First-principles data

At the DFT (r2SCAN) level, the EuAl2Ge (001) surface in Pnma (Al termination above EuGe) shows a work function Φ of 4.03 eV.

According to DFT (r2SCAN), the (100) surface of YCr2Al20 in Fd-3m (ending in 2 Al over YAl4) has a work function Φ of 4.09 eV.

According to DFT (r2SCAN), the La3Sn7 (001) surface in Cmmm (3 Sn (out of 5 Sn) termination above La3Sn2) has a work function Φ of 4.38 eV.

At the DFT (r2SCAN) level, the NbNiGe (100) surface in Pnma (Nb termination above Ni) shows a work function Φ of 3.44 eV.